1. La2Rh4AuAs3 in P-4m2: DFT (PBEsol) (remark: doubtful: the average over energy may be far from the value at the Fermi level itself, and can even change the other way) DOS within ~0.4 eV of EF 0.591 states/eV per atom